Calculations on ErNdSe3 (space group Cmcm) with r2SCAN+rVV10 shifted to the HSE06 gap (remark: 4f levels left out) yield a calculated excess of the optical onset over the energy gap of 1.03 eV, an E_onset (direct absorption, α = 10/μm) of 2.87 eV, a direct optical absorption coefficient α at λ = 589 nm of 0.99 per μm and a photovoltaic efficiency limit of a 0.5 μm film from direct optical transitions of 9.9 %.